{"formula": "InCu3Pd4", "sg": "P4/mmm", "xc": "r²SCAN", "nearest neighbours (Pd–Cu) [Å]": 2.60, "nearest neighbours (Pd–In) [Å]": 2.70}
{"formula": "PdNi2Ge2", "sg": "Immm", "xc": "r²SCAN", "resistivity times mean free path along worst axis [×10⁻¹⁶ Ω m²]": 15.4}